First-principles data

Compound & Symmetry & Case & Method & Remark & Result \\
\hline
HgZnS2 & R3m & -2.4% biaxial strain in the (11-20) plane, other dimensions held & DFT (PBEsol) & doubtful & strain energy per atom 13.58 meV per atom \\
rhombohedral LaAlO3 & R-3c & - & r2SCAN meta-GGA & doubtful: it includes the strain energy of another functional's geometry & energy difference ΔE with respect to the I4/mcm phase -0.040 meV per atom \\
Al$_{2}$PSb & R$\bar{3}$m & - & DFT (PBE) & - & ρ 4.314 g/cm^3; mean distance to the closest neighbouring atom 2.636 angstrom; a-axis length 3.708 angstrom; lattice parameter c 20.04 angstrom; average distance from the Sb site to its 6 nearest neighbors 2.904 angstrom \\
gallium scandium oxide (GaScO$_{3}$) & C2/m & - & DFT (PBE) & - & volume per atom 12.2 Å3/atom \\
gallium aluminum nitride (Ga$_{5}$AlN$_{6}$) & R3 & +0.5% [0001] uniaxial strain & PBEsol+D3(BJ) & - & m$_{e}$* 0.19 m0 \\
indium gallium antimonide (InGa$_{3}$Sb$_{4}$) & R3m & - & PET-OMAD-S (machine-learned potential) & - & elastic stiffness c44 20.40 GPa; Poisson's ratio from the Hill-averaged bulk and shear moduli 0.281; H$_{V}$ (empirical estimate) 3.549 GPa; polycrystalline longitudinal elastic wave velocity v$_{l}$ 3.706 km s⁻¹; shear sound speed (polycrystalline) 2.047 km s⁻¹; Debye characteristic temperature from elastic data 218.5 K \\
tungsten molybdenum nitride (WMo$_{7}$N$_{8}$) & P$\bar{6}$m2 & -3% [1$\bar{1}$00] uniaxial strain & r2SCAN meta-GGA & doubtful: the average over energy may be far from the value at the Fermi level itself, and can even change the other way & N(E) within ~0.4 eV of E$_{F}$ 0.354 states/eV per atom \\
gallium aluminum arsenide (GaAlAs$_{2}$) & P3m1 & - & HSE06 hybrid DFT & - & calculated lowest direct band-gap energy E$_{dir}$ 1.419 eV \\
gallium aluminum nitride (GaAl$_{2}$N$_{3}$) & P6$_{3}$mc & - & PBE+D4 & - & hole conductivity effective mass (directional harmonic mean) 0.794 m0 \\
lithium copper tungsten oxide (Li$_{2}$CuW$_{2}$O$_{8}$) & P$\bar{1}$ & - & DFT (PBE) & doubtful & hole conductivity effective mass (directional harmonic mean) 1.525 m0 \\
CPV$_{2}$ MAX phase & - & - & DFT (PBEsol) & - & enthalpy of formation -0.81 eV atom⁻¹ \\
rhenium molybdenum oxide (Re$_{2}$MoO$_{9}$) & Cmmm & - & PET-OMat-S (machine-learned potential) & without LO-TO splitting & highest-frequency Γ mode without LO–TO splitting 764 1/cm \\
Ga$_{8}$S$_{3}$Se$_{3}$Te$_{2}$ & P3m1 & - & PBE+D3(BJ) & doubtful: the gap is so narrow that the bands may be inverted & m$_{e}$* 0.12 m0 \\
AsCrSe$_{4}$ & - & sheet & r2SCAN meta-GGA & - & electron work function 5.77 eV \\
lithium iron chloride (Li$_{2}$FeCl$_{4}$) & Cmmm & - & PET-OMat-S (machine-learned potential) & - & volume per atom 19.5 Å3/atom \\
AsIn$_{4}$N$_{3}$ & Pmm2 & - & TPSS & - & volume per atom 18.6 Å3/atom \\